Calculated properties

Calculations on a 2D slab of tin(II) oxide (space group Pbcm) (thickness of 2 layers) with rev-vdW-DF2 yield a cleaving energy of 0.35 J m⁻².

Calculations on the Mn$_2$PdNi (110) surface (space group P4/mmm) (film 8.1 angstroms in thickness) with vdW-DF-C09 yield an average DOS within approximately ±0.2 eV of the Fermi level of 0.552 states/eV per atom, a spin polarization near the Fermi level of -22.17 % and a max. atomic spin moment m$_s$ of 3.923 Bohr magnetons.

With optB88-vdW, we obtain for the CrCoCu (100) surface (space group Imm2) (film 6.2 angstroms in thickness) (remark: doubtful) a vacuum work function of 4.34 eV.

With SevenNet-0+D3(BJ) (machine-learned potential), we obtain for a sheet of ZnI2 (space group P42/nmc) (3 layers) a cleaving energy of 0.22 J m⁻².

With DFT (r2SCAN), we obtain for the Hf$_2$PtNiSn$_2$ (11-20) surface (space group R3m) (film 8.7 angstroms in thickness) (remark: doubtful: it includes the strain energy of another functional's geometry) a surface energy γ of 2.00 J m⁻².

In the lab, PbF2 (phase not stated) shows a formation enthalpy of -2.34 eV/atom (298 K). With DFT (r2SCAN), we obtain for PbF2 (space group P41212) an E$_{form}$ of -2.53 eV/atom.

Calculations on In$_4$Ga$_2$Se$_5$S (space group Cm) with PET-MAD-S 1.6+D3(BJ) (machine-learned potential) yield a lowest q = 0 optical phonon frequency ν$_{opt}$ (minus sign if imaginary) of 42.67 cm-1.

Calculations on MgCd$_4$HgSe$_4$S$_2$ (space group Cm) with SevenNet-0 (machine-learned potential) yield a polycrystalline shear modulus in the Voigt-Reuss-Hill approximation of 14.21 GPa, a Hill-averaged Young's modulus of 38.66 GPa, a highest Γ-point phonon frequency of the simulation cell of 262.2 cm-1, a mixing enthalpy with respect to Cm MgCd$_4$HgSe$_6$ and Cm MgCd$_4$HgS$_6$ of 12.09 meV atom⁻¹, a Poisson's ratio (Voigt–Reuss–Hill average) of 0.360 and a v$_L$ (polycrystal) of 3.554 km/s.